Calculated properties

With PBEsol, we obtain for alpha-TiCr2 (remark: not checked against measurements) a λ of 0.252, a transport electron-phonon coupling constant λtr of 0.253 and an ω_log of 27.1 meV.
With RPBE//rev-vdW-DF2, we obtain for the dissociation of adsorbed CH3NC into adsorbed CH2NC and H on Mo(111) (remark: not checked against measurements) a reaction energy with each species adsorbed separately of 0.06 eV.
Calculations on the reaction Cu* + 2 Cl* + PMe3(g) → Cu vacancy + CuCl2(PMe3)(g) at a top Cu atom (originally bonded to 4 Cl) on CuCl2 (001) (1.67 nm² cell) with rev-vdW-DF2//r2SCAN+rVV10 (remark: not checked against measurements; a lower magnetic state may exist; its electronic state is in doubt) yield an energy of the overall reaction per atom removed of 1.11 eV.
With HSE06-D3(BJ)//r2SCAN+rVV10, we obtain for aniline adsorbed on amorphous SiO2 with 4.1 F per nm² (1.45 nm² cell) (remark: not checked against measurements; one patch of a glass that a learned potential made; the slab has a lower form) a ΔE_ads for the molecularly adsorbed state (negative = stable) of -0.79 eV.